r2SCAN meta-GGA run on Mg2Rh6C (#225) finished: volume = 13.5 Å³/atom
PET-OMat-S (machine-learned potential) run on ordered Sc0.5Ga0.5N (#166) finished: energy of formation = -0.97 eV/atom
PET-OMat-S (machine-learned potential) run on ScAgZn2 (#216) (remark: without LO-TO splitting) finished: top optical phonon = 225 cm-1
HISS run on CoNi2Au6Ga6 (#146) finished: density of states within about 0.4 eV of the Fermi level = 0.327 states/eV per atom
HSE12s run on Mg5La6Ag (#65), neutral point defect V(La) (14-fold site), 36-atom supercell finished: density of states within about 0.4 eV of the Fermi level = 0.913 states/eV per atom
HSE12s run on Rh2Sn3 (P63/mmc), (11-20) surface, 4.2 Å film finished: calculated band gap = 0.00 eV
HSE06 hybrid DFT run on La2ZnVO6 (#148) finished: calculated band gap = 2.77 eV
HSE06 hybrid DFT run on triclinic CaGe2O5, point defect Nb(Ca), 16.7% Nb doping (remark: doubtful: the moment doesn't fit the electron count, so bands are partly filled on this k-mesh) finished: calculated widest gap near the Fermi level = 2.403 eV, calculated gap between filled and empty levels = 0.000 eV, net spin moment of the cell = 2.25 μB, largest spin moment on one atom = 1.183 μB
SCAN run on YLu3S3O4 (#38) (remark: doubtful: it includes the strain energy of another functional's geometry) finished: energy of mixing from Y4S3O4 and Lu4S3O4 in the Amm2 structure = 7.017 meV/atom
MACE-MPA-0 (machine-learned potential) run on Ga2AlBP4 (#156), point defect Se(P) (next to 1 Al and 3 Ga), 1 out of 16 finished: substitution energy = 0.04 eV
r2SCAN+D3(BJ) run on InGa3Se3S (Pm), sheet, 2 layers (remark: doubtful) finished: ionization energy = 5.65 eV
MS-B86bl run on Mg3ZrIr4 (#123), point defect Ru(Ir), 1 out of 16 (remark: doubtful: it includes the strain energy of another functional's geometry) finished: substitution energy = 1.01 eV